DFT results

According to r²SCAN+rVV10, the hydrogen interstitial (H_i) in the vicinity of the monolayer MoS2/a-Al2O3 interface (on the a-Al2O3 side, 2.4 Å from interface 1, bonds: 1 O at charge +1, 1 H at charge -1) (remark: one site in one model; shallow levels aren't counted; its depth differs with its charge) has a thermodynamically stable charge state over the entire 1L-MoS2 band gap of 1 e.